Simulation summary

Q: What does PBEsol give for monoclinic Co<sub>3</sub>PtNi<sub>4</sub> (Cm)?
A: The average nearest-neighbor distance at the 12-coordinate Pt site is 2.540 Å.